Simulation summary

Compound, Space group, Functional, Volume [Å³/atom]
Mo2Cs3HBr8, Cm, r2SCAN+U+rVV10, 32.9
TcMnI2Br4, C2, r2SCAN+U, 33.2